Computed values

1. Li2CdW2O8 [P-1, No. 2]: HSE06 hybrid DFT theoretical minimum vertical gap between the valence and conduction bands 4.87 eV, theoretical E_gap with SO coupling 4.62 eV, theoretical minimum direct band gap with spin-orbit coupling 4.83 eV
2. half-Heusler HfRuSb: r2SCAN meta-GGA Hf-5d N(EF) per eV per Hf atom 1.38, Ru-4d N(EF) per eV per Ru atom 1.12, Sb-5s N(EF) per eV per Sb atom 0.023, Sb-5p N(EF) per eV per Sb atom 0.64
3. half-Heusler ZrIrSb: r2SCAN meta-GGA E(VB) − E(VB−1) 0.00 eV
4. VF4 [Cmmm]: r²SCAN+U+rVV10 theoretical minimum vertical gap between the valence and conduction bands 2.19 eV
5. K2PrBr5 [Pnma, No. 62]: r²SCAN+rVV10 shifted to the HSE06 gap refractive index at 589 nm for light polarized along a 1.87, index of refraction along b at a wavelength of 589 nm 1.88, nc(589 nm) 1.89
6. Sr3GaRhO6 [R-3c, No. 167]: r2SCAN meta-GGA heat of formation -2.40 eV atom⁻¹
7. CuTi4S8 [R-3m, No. 166]: r2SCAN meta-GGA ε2^inter(3 eV) 7.0, ε2^inter(5 eV) 7.4
8. ordered Hf1.5Zr0.5Rh [P4/mmm, No. 123]: r2SCAN meta-GGA Hf-5d N(EF) per eV per Hf atom 0.69, Zr-4d N(EF) per eV per Zr atom 0.65, Rh-4d N(EF) per eV per Rh atom 0.39
9. BaAg4Te3 [P4/mmm, No. 123]: r²SCAN+rVV10 shifted to the HSE06 gap theoretical E_onset − Eg 0.27 eV, optical absorption edge at 10 μm⁻¹ (direct transitions only) 2.14 eV, coefficient of direct absorption for 589 nm light 9.0 per μm, photovoltaic efficiency limit of a 0.5 μm film from direct optical transitions 22.2 %
10. ScZrPTe [R3m, No. 160]: r2SCAN meta-GGA real part of the dielectric function at 633 nm 3.6, absorptive part ε2 of the complex permittivity for 633 nm light 9.8
11. CaY2O4 [Pnma, No. 62]: r2SCAN meta-GGA mean Bader charge on calcium atoms 1.58 e, mean Bader charge on yttrium atoms 2.17 e, mean Bader charge on oxygen atoms -1.48 e
12. Rh2GeP [Pmc2_1, No. 26]: r2SCAN meta-GGA cell volume per atom 14.5 Å³ per atom
13. Ca4GeSb [P4/mmm, No. 123]: r2SCAN meta-GGA main component Vzz of the EFG tensor at Ca -0.91 ×10²¹ V/m², EFG asymmetry parameter η at the Ca site 0.52, modulus of the calcium nuclear quadrupole coupling e²Qq/h 0.896 MHz, highest-frequency Ca NQR line 0.187 MHz, main component Vzz of the EFG tensor at Ge 0.79 ×10²¹ V/m², EFG asymmetry parameter η at the Ge site 0.00
14. CuIn2Se4 [I-4, No. 82]: r²SCAN+rVV10 mean Bader charge on copper atoms 0.48 e, mean Bader charge on indium atoms 1.09 e, mean Bader charge on selenium atoms -0.66 e
15. Sm3Tl5 [Cmcm]: r2SCAN meta-GGA compression modulus 60 GPa
16. Cs3Sc2US6 [C2/m, No. 12]: r²SCAN+rVV10 magnetic moment per atom 0.25 Bohr magnetons per atom